{"compound": "monoclinic KAuBr3(100)", "space_group": "C2/m, no. 12", "system": "16.2 Å thick film", "method": "r2SCAN+SOC", "remark": "doubtful: it includes the strain energy of another functional's geometry", "surface energy [J/m²]": 0.16}
{"compound": "monoclinic Pd3Te3Se", "space_group": "Cm, no. 8", "method": "PET-MAD-S 1.6 (machine-learned potential)", "remark": "doubtful: it includes the strain energy of another functional's geometry", "enthalpy of formation [eV/atom]": -0.31}
{"compound": "monoclinic Ir3Cu4Al3(100)", "space_group": "P2/m, no. 10", "system": "22.5 Å thick film", "method": "r2SCAN meta-GGA", "average distance from each atom to its closest neighbor [Å]": 2.499, "film thickness t from the outermost nuclear positions [Å]": 20.73, "smallest interatomic separation [Å]": 2.423}
{"compound": "tetragonal SrCoSi", "space_group": "P4/nmm, no. 129", "method": "HSE06 hybrid DFT", "average DOS within approximately ±0.2 eV of the Fermi level [states/eV per atom]": 0.401}
{"compound": "cubic ScIrBi(110)", "space_group": "F-43m, no. 216", "system": "11.3 Å thick film", "method": "PET-OMAD-S (machine-learned potential)", "surface energy [J/m²]": 1.10}
{"compound": "Fe2Pd6Cu", "space_group": "Fmmm", "system": "(100) surface, 7.8 Å film", "method": "PET-OMat-S (machine-learned potential)", "surface energy [J/m²]": 1.61}
{"compound": "tetragonal Mg5GaSn", "space_group": "P4/mmm, no. 123", "system": "Hg_Ga, on 1 of 8 sublattice sites", "method": "r2SCAN meta-GGA", "remark": "doubtful", "average DOS within approximately ±0.4 eV of the Fermi level [states/eV per atom]": 0.250}
{"compound": "monoclinic SrYAgSe3", "space_group": "P21/m, no. 11", "method": "TASK", "electron band mass [m_0]": 0.45}
{"compound": "hexagonal Nb4SiC2P", "space_group": "P-6m2, no. 187", "system": "As_Si, on 1 of 4 sublattice sites", "method": "r2SCAN meta-GGA", "average DOS within approximately ±0.4 eV of the Fermi level [states/eV per atom]": 0.301}
{"compound": "orthorhombic CaGaAlS4", "space_group": "Cmcm, no. 63", "system": "neutral V_Al, 56-site supercell", "method": "B1WC", "net spin magnetic moment per cell [μB]": 1, "largest local spin magnetic moment μ_spin [μB]": 0.152}
{"compound": "monoclinic Co2PtNi2(001)", "space_group": "C2/m, no. 12", "system": "4.0 Å thick film", "method": "HSE06 hybrid DFT", "remark": "doubtful: the run may have ended in a false, metastable or unconverged electronic or spin state", "average DOS within approximately ±0.2 eV of the Fermi level [states/eV per atom]": 0.311, "spin polarization near E_F [%]": -18.69, "largest local spin magnetic moment μ_spin [μB]": 2.170}
{"compound": "monoclinic InGa2PAs2", "space_group": "Cm, no. 8", "system": "neutral V_Ga (next to 2 As and 2 P), 36-atom simulation cell, with respect to the elemental phases", "method": "GGA-PBEsol", "E_f [eV]": 3.53}
{"compound": "Sn4PtS8Se2", "space_group": "Cm", "method": "rVV10", "bulk modulus B_0 [GPa]": 37}
{"compound": "tetragonal Fe5B2Si", "space_group": "I4/mcm, no. 140", "system": "C_B, on 1 of 8 sublattice sites", "method": "GGA-PBEsol", "remark": "doubtful: it relaxed to a cell whose proportions differ from the given one's by over 8%", "average DOS within approximately ±0.4 eV of the Fermi level [states/eV per atom]": 0.922, "spin polarization near E_F [%]": -38.61, "net spin magnetic moment per cell [μB]": 30.73, "largest local spin magnetic moment μ_spin [μB]": 1.896}
{"compound": "triclinic Rb2Sb2SSe3", "space_group": "P1, no. 1", "system": "Br_Se (site 2 of 3), on 1 of 12 sublattice sites", "method": "GGA-PBEsol", "substitution energy E_sub [eV]": -0.36}
{"compound": "rhombohedral CaLa2CoO6", "space_group": "R-3, no. 148", "system": "neutral Ca_La, 30-atom simulation cell, with respect to the elemental phases", "method": "GGA-PBEsol", "E_f [eV]": 2.65}
{"compound": "Ta2Mo3", "space_group": "R-3m", "method": "PBEsol+DMFT", "largest long-lived d-shell local moment in the paramagnetic state [μB]": 0.091, "maximum instantaneous local moment of a d shell [μB]": 1.740}
{"compound": "C2N2H5Cl", "space_group": "Cmc21", "system": "sheet, 3 layers", "method": "GW (G₀W₀@r2SCAN)", "remark": "doubtful: the result may have an error that comes from the set-up or the analysis", "theoretical bandgap [eV]": 8.14}
{"compound": "monoclinic tungsten monoboride (WB)", "space_group": "C2/c, no. 15", "system": "Pb_W, on 1 of 14 sublattice sites", "method": "MACE-MPA-0 (machine-learned potential)", "substitution energy E_sub [eV]": 5.69}
{"compound": "tetragonal FePt2Ga", "space_group": "I4/mmm, no. 139", "system": "neutral Pt_Ga, 32-atom simulation cell, with respect to the elemental phases", "method": "GGA-PBEsol", "E_f [eV]": 0.48}
{"compound": "cubic Y3Fe4Ga4", "space_group": "I-43m, no. 217", "method": "HSE12", "magnetic moment per atom [Bohr magnetons per atom]": 0.98}
{"compound": "B4PAsSb2", "space_group": "R3m", "method": "vdW-DF2", "theoretical bandgap [eV]": 0.81}
{"compound": "tetragonal RuZn4(110)", "space_group": "I4/m, no. 87", "system": "8.8 Å thick film", "method": "r2SCAN meta-GGA", "average distance from each atom to its closest neighbor [Å]": 2.556, "film thickness t from the outermost nuclear positions [Å]": 7.723, "smallest interatomic separation [Å]": 2.480}
{"compound": "orthorhombic germanium(II) oxide (GeO)", "space_group": "Imm2, no. 44", "method": "HSE06 hybrid DFT", "theoretical lowest direct bandgap [eV]": 3.331, "hole effective mass m_h* harmonically averaged over directions [m_0]": 1.337}